DFT results

compound	case	theory	remark	result
amorphous In-Zn oxide (In:Zn = 1:1)	O atom (bonded to 3 In and 1 Zn; 3.43 Å from the defect) at an O vacancy (charge +2; the missing O was bonded to 3 In and 2 Zn; nearest metals In at 2.0 Å, In at 2.4 Å, Zn at 2.5 Å, Zn at 2.7 Å and In at 2.7 Å)	LAK on r2SCAN geometries	such values missed their lab check; a learned potential made the glass; the sign means little, as η is near 1	quadrupole coupling C_Q of ¹⁷O -1.47 MHz
monoclinic P21/c Hf0.5Zr0.5O2 co-doped with Ga (6.25%) and Ta (6.25%) on the cation sublattice	stress-free, one quasi-random Hf14Zr14Ga2Ta2O64 cell	LDA	-	mean static permittivity (at fixed strain) 19.2; lowest principal static permittivity (at fixed strain) 15.8; middle principal static permittivity (at fixed strain) 20.0; highest principal static permittivity (at fixed strain) 21.7